DFT results

Q: What does HSE06 give for a Na$_{i}$ center in HZO (P2$_{1}$) (ordered alloy) (remark: the carriers may be the host's own; a lower state may be missing; a further charge may be stable; this method missed its lab check)?
A: The highest stable charge is 1 e and the lowest stable charge is 0.00 e.

Q: What does HSE06 give for Cd on Si's site in 3C-SiC (F-43m)?
A: The highest stable charge is 1 e and the lowest stable charge is -2 e.